When the (001) face of Fe2MnB4 (Immm) (outermost layer Fe, subsurface B) is calculated with r2SCAN, the γ_surf is 2.08 J/m^2. When the (001) face of TeSeO (P21/m) (outermost layer Se, subsurface Te) is calculated with r2SCAN+rVV10, the γ_surf is 0.20 J/m^2. When the (210) face of PdTiSi (Pnma) (outermost layer Si, subsurface Ti) is calculated with r2SCAN, the γ_surf is 1.85 J/m^2. We ran r2SCAN+rVV10 on the (100) face of Ba6TeSe2S3 (C2/m) (outermost layer Ba, subsurface BaSeS) and found that its γ_surf is 0.47 J/m^2. When the (310) face of Cd2MgSe2S (Cmc21) (outermost layer CdSe, subsurface MgCdSeS) is calculated with r2SCAN+rVV10, the γ_surf is 0.52 J/m^2. We ran r2SCAN+rVV10 on the (100) face of AgKSe (P4/nmm) (outermost layer a half-occupied layer of AgKSe, subsurface AgKSe) and found that its γ_surf is 0.58 J/m^2. When the (110) face of AlGa2Co (Cmcm) (outermost layer Al, subsurface Co) is calculated with r2SCAN, the γ_surf is 1.22 J/m^2. We ran r2SCAN on the (10-11) face of yttrium dioxymonocyanamide (Y2O2(CN2)) (P63/mmc) (outermost layer O, subsurface N) and found that its γ_surf is 1.13 J/m^2. When the (001) surface of RhSnS (P21/c) (ending in Sn over RhS) is calculated with r2SCAN, the γ_surf is 0.93 J/m^2. When the (011) surface of Cu2ZrF8 (I222) (ending in F over CuF) is calculated with r2SCAN, the γ_surf is 0.65 J/m^2. We ran r2SCAN on the (110) face of AlOs (Pm-3m) (outermost layer AlOs, subsurface AlOs) and found that its γ_surf is 2.65 J/m^2. When the (103) surface of TbIr2Si2 (I4/mmm) (ending in Ir over Si) is calculated with r2SCAN, the γ_surf is 1.88 J/m^2. We ran r2SCAN on the (001) face of ReNiSr2O6 (I4/m) (outermost layer a half-occupied layer of Sr2O2, subsurface NiReO4) and found that its γ_surf is 1.17 J/m^2. We ran r2SCAN+U on the (0001) face of NiGeO3 (R-3) (outermost layer Ni, subsurface 3 O) and found that its γ_surf is 1.05 J/m^2. We ran r2SCAN on the (100) surface of Ir2Si (Pnma) (ending in Si over Ir) and found that its γ_surf is 2.55 J/m^2. When the (110) surface of half-Heusler MnPtSn (F-43m) (ending in MnPtSn over MnPtSn) is calculated with r2SCAN, the γ_surf is 1.18 J/m^2.